DFT results

- Na5Ca2LaN2(0001) surface [No. 164]: r²SCAN+rVV10 surface energy σ 0.3 J/m^2
- Ni12B3P [Pm], (10-1) surface, no spin: PBEsol surface energy σ 2.5 J/m^2
- TcRuB4(1 1 1) surface [No. 59]: r2SCAN surface energy σ 3.1 J/m^2
- CsGa6Sb7(1 0 8) surface [No. 4]: r²SCAN+rVV10 surface energy σ 0.6 J/m^2
- CoZn3(11-20) surface [No. 194]: r2SCAN surface energy σ 1.2 J/m^2
- Ba2YAlO5(1 0 -1) surface [No. 11]: r2SCAN surface energy σ 1.0 J/m^2
- CsYAgTe3 [Cmcm], (152) surface: r²SCAN+rVV10 surface energy σ 0.4 J/m^2
- Li2Zr3N4 [P63/mmc], (0001) surface: r2SCAN surface energy σ 0.5 J/m^2
- InGeAsS [R3m], (11-20) surface: r2SCAN surface energy σ 0.9 J/m^2
- ScMnCo4Al2(2 1 1) surface [No. 141]: r2SCAN surface energy σ 2.3 J/m^2
- V2C (divanadium carbide) [No. 60], (1 0 2) surface: r2SCAN surface energy σ 3.2 J/m^2
- w-boron nitride(11-20) surface: r2SCAN surface energy σ 2.4 J/m^2
- Hg2WO4 (mercurous tungstate) [No. 14], (1 1 0) surface: r2SCAN (remark: perhaps lowered by a distortion) surface energy σ 0.3 J/m^2
- PbMoO4 (lead(II) molybdate) [No. 141], (1 0 1) surface: r2SCAN surface energy σ 0.3 J/m^2
- Si7C [P-43m], (100) surface: r2SCAN surface energy σ 1.3 J/m^2
- Ir3Ga4Al(1 1 0) surface [No. 118]: r2SCAN surface energy σ 1.9 J/m^2